Calculated properties

7-µm 4H-GaN drift region doped at 1×10^16 cm^-3
functional: DFT (PBEsol)
energy above the binaries: 3.4 meV per atom